DFT results

| Crystal | Case | Theory | Remark | Result |
|---|---|---|---|---|
| amorphous InGaZnO4 (cooled at 3 K/ps) | O atom (neighbours Zn at 1.94 Å (which has 4 O), In at 2.07 Å (6 O), In at 2.10 Å (6 O)), defect-free, quenched sample 3, 1 eV broadening, energy scale calibrated to ZnO's measured peak | LAK with a full core hole on r2SCAN geometries | not checked against measurements; a learned potential made the glass | O K-edge absorption cross section at the 1st of 5 peaks 0.94 Mb; oxygen K-edge photoabsorption cross section at peak 2 of 5 0.83 Mb; O K-edge absorption cross section at the 3rd of 5 peaks 0.64 Mb; cross section at the 4th of 5 maxima in the O K-edge XANES 0.35 Mb; cross section at the 5th of 5 maxima in the O K-edge XANES 0.38 Mb |
| dried a-SiO<sub>2</sub> with strained, exposed Si sites and 1.4 free OH/nm² | HfCl4 adsorbed on a full inhibitor layer of butanethiol (bound by BuSH → C4H9S* + H*; 0.7 per nm²), 1.45 nm² cell | transition-state theory on rev-vdW-DF2//r2SCAN+rVV10 | not checked against measurements; one patch of a glass that a learned potential made; the slab has a lower form; with estimated vibrations | Arrhenius activation energy for molecular desorption (250 °C) 0.81 eV; log10 of the molecular desorption rate constant in s⁻¹ at 150 °C 8.1; log10 of the molecular desorption rate constant in s⁻¹ at 250 °C 9.9; log10 of the molecular desorption rate constant in s⁻¹ at 350 °C 11.2 |